Crystal  Space group  System  expt.  Method  Remark  Calculated band gap [eV]
MgSnZn2O4  Cm, No. 8  -  -  LDA  -  1.44
Al2MnWO8  Cmmm  (100) surface, 9.3 Å film  -  HISS  doubtful: the result may owe much to the strain of another method's geometry  0.51
LaY4Al2  -  (11-20) slab, ≈8-Å-thick layer, indices in the ordered crystal's lattice basis  -  LDA  -  0.00
BaCa2MgSnSiO8  P3  -  -  LDA  -  3.26
Ni2AuSn2Sb2  R-3m, No. 166  -  -  PBEsol  -  0.00
Nb2Te3  P21/m, No. 11  (110) facet, 9.5 Å thick layer  -  HSE06  -  0.56
Ac4Ag4O4SeS3  I4mm  -  -  r2SCAN  -  1.56
half-Heusler HoAuPb  -  -  -  HSE06  -  0.00
V2Mo3Cr4  P-3m1, No. 164  (10-10) facet, 14.5 Å thick layer  -  HSE06  -  0.00
Nb2Co7  -  (001) slab, thickness ~12 Å, Cu replacing the outermost Co atoms  -  HSE06  -  0.00
pyrite-type GeN2  -  -  -  HSE06  -  4.04
L12 TiRh3  -  (111) facet, 8.8 Å thick layer  bulk TiRh3 (Pm-3m): band gap = 0 eV (a metal, no gap)  HSEsol  -  0.00
hcp Ti  -  (10-11) facet, 15.4 Å thick layer  bulk Ti (P63/mmc): band gap = 0 eV (a metal, no gap)  HISS  -  0.00
OsAl2  I4/mmm  -  -  mTASK  -  0.71
CuZn2Al  -  (100) slab, ≈9-Å-thick layer with the outermost Al substituted by Ga, indices in the ordered crystal's lattice basis  -  HSE06  -  0.00
In2SnBr2I2  C2/m  -  -  PBEsol  -  1.04
Ca2O2Cl3  C2/m, No. 12  -  -  HSE06  -  0.00
MgPb2Sn2Se5  Imm2, No. 44  -  -  HSE06  -  0.41
Ga2AlIn3N6  P1  -  -  GW (G0W0 from HSE06)  -  1.95
ZnCdSn2S2Cl4  C2/m  -  -  GW (G0W0 from r2SCAN)  -  3.68
Li2GeS3  Imm2, No. 44  -  -  HSE06  -  2.35
ZnGeO3  Pnma, No. 62  (100) facet, 5.1 Å thick layer  -  r2SCAN  -  2.00
Pt2NiCu3  C2/m, No. 12  (100) facet, 3.9 Å thick layer  -  HSE12s  -  0.00
ordered ScTe0.5S0.5  P63/mmc, No. 194  (11-20) facet, 7.6 Å thick layer  -  HISS  -  0.00
LaTaN2O  Fmmm, No. 69  -  LaTaN2O (perovskite): optical gap = 2.0 eV (powder, from absorption onset wavelength, diffuse reflectance)  RS-DDH  -  1.26
Na3TaS4  I-42m, No. 121  (100) facet, 15.4 Å thick layer  -  HISS  -  3.22
Nb4CrSi3  -  (101) slab, thickness ~9 Å, Hf replacing the outermost Nb atoms  -  HISS  -  0.00
CoRe2O8  P-3m1  sheet, 1 layer  -  HSE06  doubtful  3.65
Ti4Nb3Pt2  P-3m1, No. 164  (10-10) facet, 7.7 Å thick layer  -  AM05  -  0.00
CaCuPtGe2  I-4m2  (100) surface, 8.4 Å film  -  HSE06  -  0.00
Al3PAs2  Cmc21, No. 36  -  -  HSE06  -  2.49
Mg3Y3CuGe2  P-62m, No. 189  (10-10) facet, 12.4 Å thick layer  -  r2SCAN+D3(BJ)  -  0.00